First-principles data

Task: estimate the r2SCAN meta-GGA result for ZnGa23Nb5PO48 [P1].
Answer: formation energy -2.19 eV per atom

Task: estimate the r2SCAN meta-GGA result for Zr$_{3}$Al$_{2}$O [No. 213].
Answer: magnetic moment 0.00 μB per atom

Task: estimate the r2SCAN+rVV10 result for CoZn$_{3}$ [No. 139].
Answer: formation energy -0.03 eV per atom

Task: estimate the r2SCAN+rVV10 result for KAc2Te3 [P63/mmc].
Answer: density 6.13 g/cm³, energy above competing phases 17 meV/atom, cohesive energy 4.43 eV/atom and states at Fermi level 0.29 per eV per atom

Q: What does HSE06 hybrid DFT give for K$_{2}$BaAuBO$_{3}$ [No. 194]?
A: The computed band gap is 2.99 eV.

Q: What does r2SCAN meta-GGA give for La$_{2}$Au$_{2}$Al [No. 71]?
A: The density is 9.20 g/cm³, the energy above competing phases is 85 meV/atom, the cohesive energy is 4.43 eV/atom and the states at Fermi level is 1.05 per eV per atom.

Q: What does G₀W₀@r2SCAN give for Ba$_{12}$SrO$_{6}$(O$_{2}$)$_{7}$ [No. 148]?
A: The computed band gap by G0W0 is 5.84 eV.

Task: estimate the r2SCAN meta-GGA result for LiV$_{7}$O$_{16}$ [No. 6].
Answer: mean surface energy of the equilibrium shape 0.59 J/m², share of the equilibrium shape on its main form of face 21 %, flatness of the equilibrium shape 1.14, elongation of the equilibrium shape 1.17, sphericity of the equilibrium shape 0.91 and formation energy of a 5 nm particle -2.490 eV per atom

Task: estimate the a fit to the RPA's screening (on r2SCAN's bands) result for B2FLi6O6Rb [Pnma, No. 62].
Answer: inverse range of the screening 1.36 Å⁻¹

Q: What does r2SCAN meta-GGA give for MoAlSi [No. 153]?
A: The root-mean-square Fermi velocity is 2.92 10⁵ m/s, the plasma frequency along a is 2.43 eV, the plasma frequency along b is 2.43 eV and the plasma frequency along c is 3.84 eV.

Task: estimate the r2SCAN meta-GGA result for La3InHf5Se3S10 [Fmm2].
Answer: volume 24.3 Å³ per atom

Q: What does r2SCAN meta-GGA give for TmAgSe$_{2}$ [No. 19]?
A: The shear modulus is 25 GPa and the Young's modulus is 67 GPa.

Task: estimate the r2SCAN+rVV10 result for chalcopyrite CuGaS$_{2}$.
Answer: magnetic moment 0.00 μB per atom

Q: What does r2SCAN+rVV10 give for Co$_{2}$GeSe [No. 26]?
A: The volume is 13.6 Å³ per atom.

Q: What does r2SCAN+D4 give for the (001) surface of Nb2S [Cmcm]?
A: The work function is 5.25 eV.

Q: What does r2SCAN meta-GGA give for Heusler LiIrGa$_{2}$?
A: The formation energy is -0.53 eV per atom.

Task: estimate the r2SCAN meta-GGA result for the (10-12) surface of YAuGe [P63mc] (another cut).
Answer: surface energy 1.19 J/m²

Task: estimate the HSE06, as a correction to r2SCAN+rVV10 result for the Zn$_{3}$GaS$_{4}$Cl(001) surface [No. 81].
Answer: ionisation energy by HSE06 at the most stable face 8.75 eV and electron affinity by HSE06 5.61 eV

Q: What does r2SCAN meta-GGA give for Sc$_{3}$CO$_{2}$ [No. 12]?
A: The surface energy of the lowest termination of the easiest face is 1.27 J/m² and the work function of the lowest termination of the easiest face is 1.75 eV.

Task: estimate the r2SCAN+rVV10 result for GdAu$_{15}$Se$_{16}$ [No. 10].
Answer: computed band gap 0.11 eV

Task: estimate the the study of adsorption in BEEF-vdW (on RPBE's structures) result for the TiCuGe(210) surface [No. 62] (slab: large).
Answer: spread of the adsorption energy of H over BEEF-vdW's ensemble 0.06 eV

Task: estimate the r2SCAN meta-GGA result for Rh2ZnGa [Fm-3m].
Answer: volume 13.3 Å³ per atom

Q: What does r2SCAN+rVV10 give for Bi12Se19 [R-3m]?
A: The density is 7.46 g/cm³, the energy above competing phases is 39 meV/atom, the cohesive energy is 3.03 eV/atom and the states at Fermi level is 0.13 per eV per atom.

Q: What does r2SCAN meta-GGA give for the ZrTi$_{2}$N$_{3}$(103) surface [No. 71]?
A: The work function is 2.44 eV.

Task: estimate the r2SCAN meta-GGA result for Li$_{4}$NBr [No. 123].
Answer: shear modulus 38 GPa and Young's modulus 88 GPa

Task: estimate the r2SCAN meta-GGA result for TeO$_{2}$F$_{2}$ [No. 14].
Answer: formation energy -1.56 eV per atom

Task: estimate the band alignment in G0W0 (on r2SCAN's bands) result for the RbKLi$_{2}$O$_{2}$(001) surface [No. 129].
Answer: ionisation energy by G0W0 at the most stable face 2.87 eV and electron affinity by G0W0 -1.96 eV

Q: What does r2SCAN meta-GGA give for YCoGe [No. 129] (no spin)?
A: The density is 6.78 g/cm³, the cohesive energy is 4.85 eV/atom and the states at Fermi level is 0.711 per eV per atom.

Task: estimate the r2SCAN meta-GGA result for Sr$_{2}$TiGeO$_{6}$ [No. 123].
Answer: bulk modulus 190 GPa

Q: What does r2SCAN+U give for CuSiO3 [P2/m]?
A: The density is 3.67 g/cm³ and the energy above competing phases is 46 meV/atom.

Task: estimate the r2SCAN+rVV10 result for the Cs$_{2}$Rb$_{2}$PdTe$_{2}$Cl$_{2}$(221) surface [No. 65].
Answer: surface energy 0.33 J/m²

Task: estimate the HSEsol result for MgSi4C4O [R3m].
Answer: computed least direct gap 4.16 eV, density 3.30 g/cm³ and energy above competing phases 46 meV/atom